Simulation summary

- La2Ni3IrGa4 (P-4m2): r2SCAN meta-GGA computed band gap 0.00 eV